First-principles data

## rhombohedral perovskite AlLaO<sub>3</sub>, Mg<sub>Al</sub>-Vac<sub>Al</sub>
DFT-HSE06 results
remark: the host may rearrange around v_Al(-1)
pairing energy for (Mg<sub>Al</sub>-Vac<sub>Al</sub>)<sup>-2</sup> formed from Mg<sub>Al</sub><sup>-1</sup> + Vac<sub>Al</sub><sup>-1</sup> (positive = bound): 0.34 eV

## MoTeO<sub>6</sub> in No. 148, Co<sub>Mo</sub>, in equilibrium with the competing phases the host would decompose into
r2SCAN with HSE06 band edges results
remark: further charges may be stable
formation energy in the -3 charge state with the Fermi level at the valence band maximum: 9.43 eV

## Pd4Ge in Cmmm, (001) surface, ending in half a plane of Pd over Pd2Ge
DFT-r2SCAN results
half the trace of the surface stress tensor (tensile positive): 1.1 N/m

## Sr<sub>4</sub>As<sub>2</sub>O in No. 139, (001) face, top layer Sr, then As, from the bulk band edges
r2SCAN+rVV10 results
electron affinity: 2.1 eV

## YAP (AlYO<sub>3</sub>), (001) face, top layer 2 O, then O, from the bulk band edges
DFT-r2SCAN results
E<sub>vac</sub> − E<sub>VBM</sub>: 6.8 eV

## PtZnSr<sub>3</sub>O<sub>6</sub> in No. 167, (10-11) face, top layer Sr, then O, from the bulk band edges
DFT-HSE06 results
E<sub>vac</sub> − E<sub>VBM</sub>: 4.7 eV

## AgZn2GaO4 in I-42m, F on O's site
r2SCAN with HSE06 band edges results
trap level E<sub>t</sub> − E<sub>v</sub> (+1/0): 1.62 eV
trap depth E<sub>c</sub> − E<sub>t</sub> (+1/0): 0.03 eV

## zinc-blende BN, diffusion of interstitial Sb, +3 charge state
RPA+ on HSE06's orbitals results
remark: r2SCAN's barrier changed by -0.38 eV from the smaller supercell to the larger, so it may not be converged in the cell's size; r2SCAN's value in the smaller cell, where this and the later corrections are taken, differs from the larger cell's by 0.35 eV; this method missed its lab check
migration energy E<sub>m</sub> for 3D transport: 6.33 eV

## Ba4In2Te2Se5 in P4/mbm, Te on Se's site, site 8k at 0.34 0.84 0.2
r2SCAN+rVV10 with HSE06 band edges results
remark: further charges may be stable
N<sub>unpaired</sub> (q = +1): 1
N<sub>unpaired</sub> (q = 0): 0.00

## MgO, Mn<sub>Mg</sub>, in the growth regime where the defect forms most readily
r2SCAN with HSE06 band edges results
formation energy in the +2 charge state with the Fermi level at the valence band maximum: -4.90 eV
formation energy in the +1 charge state with the Fermi level at the valence band maximum: -2.76 eV
formation energy in the 0 charge state with the Fermi level at the valence band maximum: 0.20 eV
formation energy in the -1 charge state with the Fermi level at the valence band maximum: 7.38 eV

## Fe<sub>2</sub>YbGe<sub>2</sub> in No. 139, (101) face, top layer a half-occupied layer of Yb, then Fe
DFT-r2SCAN results
half the trace of the surface stress tensor (tensile positive): 0.0 N/m

## Sr(ClO<sub>4</sub>)<sub>2</sub>·4H<sub>2</sub>O in No. 2
r2SCAN+rVV10 results
first-neighbor distance r(H–O): 0.96 Å
first-neighbor distance r(Cl–O): 1.43 Å
first-neighbor distance r(Sr–O): 2.52 Å